Calculated properties

the (100) Mg1 O2 Zn1 surface (space group Ama2, No. 40) (11.5 Å film) was studied in DFT-PBE, where its surface energy γ equals 1.28 J/m^2. the (101) Cu2 In1 La2 surface (space group P4/mbm, No. 127) (7.1 Å film) was studied in DFT-PBE, where its avg. NN distance r_NN equals 2.770 Å, its vertical distance between the film's topmost and bottommost nuclei equals 6.002 Å and its minimum distance between any two atoms equals 2.516 Å. Within DFT-r2SCAN, a substitutional silver impurity at the nickel site (Ag_Ni) (next to 2 Al, 6 Ni and 6 Si) in Al2 Co1 Ni4 Si3 (space group Amm2, No. 38) (25% Ag) is found to have a DOS within ~0.4 eV of E_F of 0.435 states/eV per atom. In4AlGaAs2Sb4 (space group Cm) was studied in PET-OMat-S (machine-learned potential), where its Hill shear modulus equals 22.85 GPa, its E_VRH equals 58.24 GPa, its highest Γ-point phonon frequency of the simulation cell equals 284.0 cm⁻¹ and its excess enthalpy over a mechanical mixture of Imm2 In2AlAsSb2 and Imm2 In2GaAsSb2 equals 0.179 meV per atom.